PET-OMat-S (machine-learned potential) run on Co3NiV2Si6 (space group Fmm2) finished: K_0 = 163 GPa
GGA-PBEsol run on ordered Cd0.2Hg0.4Zn0.4Se (space group R3m) finished: K_0 = 55 GPa
GGA-PBEsol run on CoPdSi (space group F-43m) finished: K_0 = 194 GPa
GGA-PBEsol run on ordered Ga0.5Al0.5As0.75Sb0.25 (space group Cmm2) finished: K_0 = 65 GPa